Computed values

MgCd (space group Pmma), (011) surface
functional: DFT (r2SCAN)
work function: 3.87 eV

MnGe2Te4 (space group R-3m), (0001) surface
functional: r2SCAN+rVV10
work function: 4.84 eV

WPd3 (space group I4/mmm), (101) surface
functional: DFT (r2SCAN)
work function: 4.69 eV

HfCuSi2 (space group P4/nmm), (112) surface
functional: DFT (r2SCAN)
work function: 4.47 eV